DFT results

compound; theory; remark; Φ_Bn [eV]; Φ_Bp [eV]
TiCo2Ga on ZnO(10-10); r²SCAN with HSE06 band edges; this method failed its lab check; -0.17; 2.67
monolayer h-BN on Hf(10-10); r²SCAN+rVV10 with HSE06 band edges; -; 1.865; 3.756